First-principles data

compound	case	functional	result
Mn$_2$SSe$_2$	two-dimensional structure, two layers, parallel, Se over Se	SOGGA	N(E) within ~0.2 eV of E$_F$ 0.456 states/eV per atom; spin polarisation of the electronic states near the Fermi level 30.23 %; maximum local spin moment 3.733 Bohr magnetons
GaNi$_3$Te$_2$	two-dimensional structure	rVV10	N(E) within ~0.2 eV of E$_F$ 0.669 states/eV per atom